{"formula": "BiNiSe", "sg": "P213", "xc": "PBEsol with spin–orbit coupling", "superconducting temperature at other mu star (0.10) [K]": 0.11, "superconducting temperature at other mu star (0.16) [K]": 0.00}
{"formula": "face-centered cubic Ag", "xc": "r2SCAN", "superconducting temperature at other mu star (0.10) [K]": 0.00, "superconducting temperature at other mu star (0.16) [K]": 0.00}
{"formula": "SrY2Se3", "sg": "P-3m1", "xc": "r2SCAN", "superconducting temperature at other mu star (0.10) [K]": 1.3, "superconducting temperature at other mu star (0.16) [K]": 0.36}
{"formula": "Zn₃Cu₂Zr", "sg": "P6/mmm", "xc": "r2SCAN", "superconducting temperature at other mu star (0.10) [K]": 1.2, "superconducting temperature at other mu star (0.16) [K]": 0.34}
{"formula": "Ni₁₆Zr₃Y₅As₁₂", "sg": "P-62m", "xc": "PBEsol", "superconducting temperature at other mu star (0.10) [K]": 0.57, "superconducting temperature at other mu star (0.16) [K]": 0.00}
{"formula": "L21 InCu₂Y", "xc": "r2SCAN", "superconducting temperature at other mu star (0.10) [K]": 0.24, "superconducting temperature at other mu star (0.16) [K]": 0.00}
{"formula": "rock salt BiY", "sg": "Fm-3m", "xc": "r2SCAN", "superconducting temperature at other mu star (0.10) [K]": 0.00, "superconducting temperature at other mu star (0.16) [K]": 0.00}
{"formula": "Al₂Ru₃B₂", "sg": "Cmmm", "xc": "r2SCAN", "superconducting temperature at other mu star (0.10) [K]": 11, "superconducting temperature at other mu star (0.16) [K]": 7.5}
{"formula": "Ga₃Y₂Si", "sg": "Pmm2", "xc": "r2SCAN", "superconducting temperature at other mu star (0.10) [K]": 1.5, "superconducting temperature at other mu star (0.16) [K]": 0.50}
{"formula": "hexagonal Pd2Ge", "sg": "P-62m", "xc": "r2SCAN", "superconducting temperature at other mu star (0.10) [K]": 0.00, "superconducting temperature at other mu star (0.16) [K]": 0.00}
{"formula": "Pd₄Sr₃Ge₄", "sg": "Immm", "xc": "r2SCAN", "superconducting temperature at other mu star (0.10) [K]": 1.1, "superconducting temperature at other mu star (0.16) [K]": 0.33}
{"formula": "InZn₂MgLa", "sg": "I-4m2", "xc": "r2SCAN", "superconducting temperature at other mu star (0.10) [K]": 0.28, "superconducting temperature at other mu star (0.16) [K]": 0.00}